Simulation summary

Within r²SCAN molecular dynamics, the recoil ejection of CuO from the surface of clean Cu(111) + 9.1 O/nm² (single trajectory, E_recoil = 11.09 eV, whole-group kick of CuO (shared ligands counted) outward along the normal, 6 Cu-Cu + 1 Cu-O + 2 O-Cu anchoring bonds, Cu depth 0.75 Å below the highest atom, 0.66 nm² cell at 0 K) (remark: may be off, as the trajectory didn't conserve energy well) is found to have a normal kinetic energy of CuO at 10.03 fs of 9.96 eV, a normal kinetic energy of CuO at 21.1 fs of 8.01 eV, a normal kinetic energy of CuO at 32.97 fs of 6.34 eV, a normal kinetic energy of CuO at 48.4 fs of 4.54 eV, a normal kinetic energy of CuO at 63.94 fs of 3.20 eV and a normal kinetic energy of CuO at 81.58 fs of 2.33 eV.